Formula	Symmetry	Functional	Result
triclinic La16ZnNi7Ir8O48	P-1	r²SCAN+U	crystallographic density Dx 8.34 g/cc; ΔE vs. competing phases 2 meV per atom
LiCa3SbO6	R-3c	r²SCAN	crystallographic density Dx 4.16 g/cc; ΔE vs. competing phases -18 meV per atom; cohesive energy (E_coh) 5.15 eV per atom